Compound & Symmetry & System & Theory & Calculated band gap [eV] \\
\hline
Ge2Sb2SeSTe3 & Cm & at 2 GPa & DFT (PBEsol) & 0.0 \\